Calculated properties

We ran r2SCAN+rVV10//rev-vdW-DF2 on solid Cr(C10H12O2)(CO)3 (C10H12O2 has SMILES CC1(c2ccccc2)OCCO1) (molecular crystal, space group P-1, 2 formula units per primitive cell) (remark: the same calculation in rev-vdW-DF2 missed its lab check on differences between like compounds) and found that its sublimation energy at 0 K without ZPE is 129.8 kJ/mol and its ΔH_subl at T = 298 K is 123.5 kJ/mol.
When a Ga atom (bonded to 4 O at 1.83 to 1.88 Å) in a-GaZnO (Ga:Zn = 2:1) (undefected host, quenched structure no. 5) is calculated with r2SCAN with semicore states (remark: such values missed their lab check; a learned potential made the glass), the ⁷¹Ga NMR quadrupolar coupling parameter C_Q is 10.9 MHz.
When Co on Si's site in zinc-blende SiGe in F-43m (an ordered alloy, charge -2, spin 3/2, about Td symmetry, nucleus: Ge with 1 Co at 2.36 Å and 3 Si at 2.39 Å, 2.36 Å from the atom with the most spin, mean of 4 alike) is calculated with DD-PBE0 on HSE06 geometries, the N↑ − N↓ in the atom's Voronoi cell is 0.070 electrons.
When the band of the rock of AsH2 bonded to Si (one mode per cell) at the reacting site after the step AsH3(g) → AsH2* + H* (at the two atoms of one dimer (bare Si and bare Sn)) on clean Si(001)-2×1 (2.4 nm² cell) is calculated with r2SCAN+rVV10 (remark: the product may have lower forms), the ν̃_harm is 632 cm-1 and the harmonic wavenumber ν̃ of the deuterated analogue (D instead of H) is 464 cm-1.
We ran r2SCAN+rVV10//rev-vdW-DF2 on the reaction SiH2Cl2* → SiH2Cl* + Cl* on Si-terminated C54-TiSi2(111) precovered with 5.9 I per nm² (1.36 nm² cell) (remark: the same calculation in rev-vdW-DF2 missed its lab check on clean surfaces' barriers; the surface itself rearranges; the layer rearranges into a lower form than its reference; the layer has a lower arrangement that the search missed; counts from the reactant's rearranged layer; the saddle is mainly another motion than the bond's breaking) and found that its ETS − EIS, with the adsorbed reactant as initial state is 1.37 eV.
When a shorted metal-ferroelectric-metal structure of Pca2_1 Hf0.5Zr0.5O2(001) with N-terminated TiN(111) as top and bottom electrodes (8 cation planes thick, ordered alloy, rock-salt TiN strained to fit the film, abrupt single-domain model, polarization counted from cubic fluorite, with 1 O removed for each outermost cation at its top interface, polarized away from the top interface) is calculated with LDA on r2SCAN+rVV10 geometries (remark: the same calculation in HSE06 missed its lab check), the electron barrier height for polarization directed away from the interface is 1.98 eV, the n-type SBH (polarization into the interface) is 3.96 eV, the hole SBH at the interface on the tail side of the polarization vector is 2.10 eV and the φBp at the interface where P points from the film into the electrode is 0.12 eV.
We ran r2SCAN+rVV10 with HSE06 band edges on substitutional K on the Mo site in 3R-molybdenum disulphide in R3m, #160 (Δμi = 0 for all elements, relative to the elemental phases) (remark: not checked against measurements) and found that its defect formation energy at mid-gap is 7.14 eV and its q minimizing the formation energy E_f(q) at EF = Eg/2 above the VBM is -1 e.
We ran r2SCAN on Zn-for-Al substitution at the Σ5 (310)[001] symmetric tilt grain boundary in RhAl of CsCl type (solute on the most highly compressed Al site, 0.84 nm² of boundary per solute atom) (remark: not checked against measurements) and found that its segregation energy E_seg (zero: solute substituting in bulk RhAl, negative: bound) is 0.39 eV.
When the band of the rock of CH3 bonded to Si (the highest in wavenumber of 3 such; 3 modes per cell) at the reacting site before the step O-SiMe3* + GaMe3 → O-GaMe2* + SiMe4 (earlier: SiMe3(NMe2) binds at O-H and loses NMe2 as HNMe2) on hydroxylated α-cristobalite SiO2(101) (single silanols, 4.9 OH/nm²) (in-plane cell area of 1.6 nm²) is calculated with r2SCAN+rVV10 (remark: not checked against measurements), the per-cell infrared absorption intensity for light polarized normal to the surface is 33 km/mol.
When the elementary step CH2OH* → CHOH* + H* at the Al/Ru-terminated (110) surface of RuAl is calculated with harmonic transition-state theory on r2SCAN+rVV10//rev-vdW-DF2 (remark: the same calculation in rev-vdW-DF2 missed its lab check on barriers; the slab's lower magnetic state isn't used), the log10 of the rate constant of the forward reaction in s⁻¹ at 200 °C is 13.0, the log10 of the rate constant of the forward reaction in s⁻¹ at 300 °C is 13.1, the log10 of the rate constant of the forward reaction in s⁻¹ at 400 °C is 13.1 and the log10 kb (s⁻¹ per site, unit coverages) at 300 °C is 6.0.
We ran binary-encounter-Bethe (BEB) theory on G0W0 levels//ωB97X-D3(BJ) on gaseous AlCl(NH3) (name: amminechloroaluminium) (remark: not checked against measurements) and found that its rate coefficient for ionization by electron impact (Maxwell–Boltzmann distribution, k_BT_e = 2 eV) is 1e-15 m³/s, its rate coefficient for ionization by electron impact (Maxwell–Boltzmann distribution, k_BT_e = 3 eV) is 5.5e-15 m³/s, its rate coefficient for ionization by electron impact (Maxwell–Boltzmann distribution, k_BT_e = 5 eV) is 2.6e-14 m³/s and its rate coefficient for ionization by electron impact (Maxwell–Boltzmann distribution, k_BT_e = 10 eV) is 1e-13 m³/s.
When the band of the Ga-C stretch of CH3 bonded to Ga (one mode per cell) at the reacting site before the step AlMe2* → AlMe* + Me* (earlier: AlMe3 monomer dissociates at its bond to Me) on a-InGaZnO4, bare surface (in-plane cell area of 1.2 nm²) is calculated with r2SCAN+rVV10 (remark: not checked against measurements; one small patch, and a learned potential made the glass), the per-cell infrared absorption intensity for light polarized normal to the surface is 5.9 km/mol.
When N on Ge's site at the I3 (T2) stacking fault on (0001) in Ge in P63/mmc (charge +1) is calculated with PBEsol on rescaled r2SCAN geometries (VASP) (remark: not checked against measurements; the charge may not stay on the guest), the E_seg at the site nearest the fault plane, negative for binding is -0.009 eV and the segregation energy on the site near the fault that is lowest in r2SCAN but not in this method, negative if bound is -0.002 eV.
We ran PBEsol on HSE06 geometries on a complex of substitutional Ti on the Al site and substitutional O on the N site in aluminum nitride (charge 0, spin 1, about Cs symmetry, nucleus: Al with 4 N at 1.84 to 1.91 Å, 3.15 Å from the atom with the most spin, mean of 2 alike) (remark: the sign means little, as η is near 1) and found that its ²⁷Al CQ is -3.00 MHz.
When an unsupported (110) nanosheet comprising 6 cationic layers of orthorhombic Pbcn-ZrO2 (Miller indices referred to a 5.0 × 5.6 × 5.2 Å cell, clean surface, symmetry-constrained) is calculated with r2SCAN+rVV10 (remark: not checked against measurements; the Pbcn crystal isn't quite a minimum; keeps its phase only while its symmetry is held; the k-mesh can miss a band edge), the Eea relative to the bulk conduction-band edge (mean of both sides) is 1.49 eV.
We ran r2SCAN molecular dynamics on the recoil ejection of CuCl from the surface of initially bare Cu(100), then modified (added Cl: 1.0 per nm²) (kick along the outward normal to the group CuCl as a whole with ligands that it shared with its neighbours, which has 8 Cu-Cu and 3 Cl-Cu bonds to the surface and whose Cu lies 1.67 Å below the highest atom, 1.01 nm² cell at 0 K, one trajectory after a recoil of 5.193 eV) and found that its z(16.71 fs) − z(0) for CuCl is 0.52 Å, its z(34.89 fs) − z(0) for CuCl is 1.03 Å, its z(54.19 fs) − z(0) for CuCl is 1.50 Å, its z(80.81 fs) − z(0) for CuCl is 2.06 Å, its z(107.09 fs) − z(0) for CuCl is 2.52 Å and its z(142.27 fs) − z(0) for CuCl is 3.02 Å.
When SiCl4* on acac-precovered NiSi(111) (mixed Ni–Si termination, 1.9 acac ligands/nm²) (1.54 nm² cell, acac: acetylacetonate) is calculated with rev-vdW-DF2, the length of the longest Cl-Si bond within the adsorbed species is 2.04 Å.
When the nearest metal to an H on metal at an O vacancy holding one H (charge -1; with two electrons trapped on metals) in a-GaZnO (Ga:Zn = 5:1) is calculated with r2SCAN (remark: such values missed their lab check; a learned potential made the glass; some sites include a lasting rearrangement of the glass), the mean absolute ⁷¹Ga quadrupolar coupling constant C_Q over 21 sites where that atom is Ga is 21.2 MHz, the minimum absolute ⁷¹Ga quadrupolar coupling constant C_Q among 21 sites where that atom is Ga is 6.1 MHz, the ⁷¹Ga nuclear quadrupole coupling constant C_Q (largest absolute value, 21 sites with Ga in that position) is 37.0 MHz, the std. dev. (1σ) of abs(C_Q) for ⁷¹Ga over 21 sites where the atom is Ga is 7.8 MHz, the site-averaged size of the nuclear quadrupole coupling constant C_Q of ⁷¹Ga over 12 sites with 3 O and 1 H neighbors is 21.8 MHz and the site-averaged size of the nuclear quadrupole coupling constant C_Q of ⁷¹Ga over 9 sites with 4 O and 1 H neighbors is 20.5 MHz.
We ran rev-vdW-DF2 on the band of the symmetric Ti-O stretch of O bonded to three Ru and Ti (mixed with the Ru-O stretch of O bonded to three Ru and Ti; one mode per cell) at the reacting site after the step TiCl4 → TiCl3* + Cl* on Ru(0001) with 0.25 ML of O in hcp hollows, (2×2) (in-plane cell area of 1.0 nm²) (remark: such values missed their lab check in r2SCAN+rVV10; the product may have lower forms) and found that its ν̃_harm is 592 cm-1.
When a C atom (in C14H17Ru; bonded to H, 2 C and Ru; one of 4 alike) of reacted Ru(EtCp)2 (split into C14H17Ru (on Ir) and H (on Ir)) on clean Ir(111) surface (adsorbed at an areal density of 0.98/nm²) is calculated with RPBE ΔSCF on r2SCAN+rVV10 geometries (remark: not checked against measurements; other products may be lower; a charge-transfer final state, so the main line may lie higher), the core-level C 1s binding-energy shift (relative to C bonded to H, 2 C and Ru in gaseous Ru(EtCp)2, a mean over 8 such atoms, after adding the adsorbate-free surface's work function) is 0.14 eV.
We ran r2SCAN+rVV10 on a Si atom (in C3H9Si; bonded to 3 C, and to O of the surface) of reacted SiMe3Cl (split into C3H9Si (on O) and Cl (on Ga)) on pristine β-Ga2O3(010) (adsorbed at an areal density of 0.73/nm²) (remark: the surface is metastable, as it has a lower form; other products may be lower) and found that its internuclear distance of the silicon-carbon bond is 1.87 Å, its bond length between adsorbate Si and surface O is 1.70 Å and its z − z(top heavy atom of the adsorbate-free surface) is 1.8 Å.
We ran transition-state theory on rev-vdW-DF2//r2SCAN+rVV10 on the etch step (*N)2(*NH)Si(CH3) + HCl(g) → (*N)2(*NH)SiCl + CH4(g) (HCl replacing CH3) on (0001)-oriented β-Si3N4 covered by NH2 and NH species at respective areal densities of 6.0 and 6.0 per nm² (simulation cell of 1.50 nm²) (remark: r2SCAN+rVV10 missed its lab check on barriers; a higher saddle may lie on the way; a proton is already shared or passed in the adsorbed state; the saddle may be that of another motion) and found that its base-10 logarithm of the first-order rate constant in s⁻¹ for reaction of the adsorbed reactant at 25 °C is -17.7, its base-10 logarithm of the first-order rate constant in s⁻¹ for reaction of the adsorbed reactant at 250 °C is -3.9 and its base-10 logarithm of the first-order rate constant in s⁻¹ for reaction of the adsorbed reactant at 600 °C is 3.4.
When polar orthorhombic (Pca21) Hf0.5Zr0.5O2 with Ge on 6.25% of the cation sites and Ti on 6.25% of the cation sites (stress-free, one quasi-random Hf14Zr14Ge2Ti2O64 cell, uniform polarization reversal through the tetragonal structure) is calculated with r2SCAN+rVV10 (remark: this method missed its lab check; real films switch at far lower fields), the intrinsic coercive field for forward switching, from the steepest slope of the energy path is 8.4 MV/cm and the intrinsic switching field from the maximum slope of the energy path, backward is 7.4 MV/cm.
When an O atom (bonded to 2 In and 1 Ga; 3.30 Å from the defect) at an O vacancy holding two H (charge 0; as two H on metals; the missing O was bonded to 1 In, 1 Ga and 1 Zn; nearest metals Ga at 1.8 Å, Zn at 1.9 Å, In at 2.2 Å, Ga at 3.2 Å and Ga at 3.5 Å) in non-crystalline In–Ga–Zn oxide with [In]:[Ga]:[Zn] = 3:2:1 is calculated with LAK on r2SCAN geometries (remark: such values missed their lab check; a learned potential made the glass; the sign means little, as η is near 1), the ¹⁷O quadrupole coupling constant (C_Q) is -3.96 MHz.
We ran r2SCAN on an O atom (bonded to 3 Ga and 1 Zn; to 2 Ga and 1 Zn without the defect; 2.92 Å from the defect) at an O vacancy (charge +2; the missing O was bonded to 2 Ga and 1 Zn; nearest metals Zn at 2.0 Å, Ga at 2.2 Å, Ga at 2.9 Å, Zn at 3.3 Å and Ga at 3.5 Å) in amorphous Ga-Zn oxide (Ga:Zn = 1:1) (remark: not checked against measurements; a learned potential made the glass; without the cell's charged background, about 0.2 eV higher per unit of positive charge; with the core hole its sign may differ) and found that its initial-state chemical shift of the O 1s binding energy from its mean in the defect-free film is 0.67 eV and its defect-induced initial-state shift in the O 1s binding energy of the same atom is 0.15 eV.
When an O atom (bonded to 1 Ga and 3 Zn; to 1 Ga and 2 Zn without the defect; 3.98 Å from the defect) at interstitial H (charge +1; as a hydroxyl; nearest metals Zn at 2.3 Å, Zn at 2.4 Å, Zn at 2.5 Å, Zn at 2.6 Å and In at 2.8 Å) in non-crystalline In–Ga–Zn oxide with [In]:[Ga]:[Zn] = 1:3:6 is calculated with r2SCAN (remark: such values missed their lab check; a learned potential made the glass; includes a lasting rearrangement of the glass; the sign means little, as η is near 1), the ¹⁷O quadrupole coupling constant (C_Q) is 1.81 MHz and the asymmetry ηQ of the quadrupole coupling tensor is 0.93.
We ran LAK on r2SCAN geometries on an O atom (bonded to 2 In and 2 Ga; 3.70 Å from the defect) at an O vacancy (charge +2; the missing O was bonded to 3 In and 1 Ga; nearest metals Ga at 1.8 Å, In at 2.1 Å, In at 2.1 Å, In at 2.6 Å and Ga at 3.8 Å) in a-InGaO (In:Ga = 2:1) (remark: such values missed their lab check; a learned potential made the glass; includes a lasting rearrangement of the glass) and found that its ¹⁷O quadrupole coupling constant (C_Q) is -1.28 MHz.
We ran r2SCAN molecular dynamics on the recoil ejection of Cl from the surface of initially bare cubic TaN(100), then modified (added Cl: 7.8 per nm²) (outermost Cl coordinated to 1 Ta of the surface, kicked straight out along the normal, lateral cell area 0.77 nm², 0 K) (remark: not checked against measurements; may be off, as the trajectory didn't conserve energy well; the fragment may still share charge with the slab where its flight was stopped; r2SCAN probably overstates the slab's magnetism) and found that its minimum recoil kinetic energy needed to escape the surface is 4.08 eV.
We ran RPBE//r2SCAN+rVV10 on the etch step *In + *PH2 + HF(g) → *In-F + PH3(g) (HF turning PH2 into PH3; once the site has reacted with 2 HF) on pristine InP(110) (simulation cell of 1.47 nm²) (remark: not checked against measurements; a higher saddle may lie on the way; the saddle covers only a later part of the step) and found that its intrinsic activation barrier (referenced to the adsorbed reactants) is 0.58 eV and its TS energy relative to isolated reactants is 0.16 eV.
When an orthorhombic (Pca2_1) ZrO2(111) ferroelectric capacitor with Ru(0001) electrodes at zero bias (6 cation planes thick, hcp Ru strained to fit the film, abrupt single-domain model, polarization counted from cubic fluorite, with 1/2 O removed and 1/2 F added for each outermost cation at its top interface) is calculated with TASK on r2SCAN+rVV10 geometries (remark: not checked against measurements; such voltages were far off in lab checks, mostly with the wrong sign), the built-in potential Vbi (n-type Schottky barrier at the top electrode minus that at the bottom, at D = 0) is -0.15 V.
When a Zr atom (in Cl3Zr; bonded to 3 Cl, and to 3 N of the surface) of the adsorbed product of the step N-H* + ZrCl4 → N-ZrCl3* + HCl on TiN(111) with a full NH adlayer extending the nitrogen sublattice (adsorbed at an areal density of 1.08/nm²) is calculated with r2SCAN+rVV10 (remark: an idealized termination; the product may have lower forms), the distance from Zr to its nearest bonded Cl neighbour is 2.43 Å, the max. Zr-Cl bond distance is 2.50 Å, the d_min(Zr_ads–N_surf) is 2.11 Å, the max. Zr-N bond length (adsorbate-substrate) is 2.33 Å and the z − z(top heavy atom of the adsorbate-free surface) is 1.6 Å.
We ran binary-encounter-Bethe (BEB) theory on G0W0 levels//ωB97X-D3(BJ) on gaseous ReCl4 (name: rhenium tetrachloride) (remark: not checked against measurements) and found that its 10 eV total electron ionisation (EI) cross-section is 0.126 Å², its 12 eV total electron ionisation (EI) cross-section is 0.553 Å², its 15 eV total electron ionisation (EI) cross-section is 2.76 Å², its 20 eV total electron ionisation (EI) cross-section is 7.54 Å², its 30 eV total electron ionisation (EI) cross-section is 13.6 Å² and its 50 eV total electron ionisation (EI) cross-section is 18.1 Å².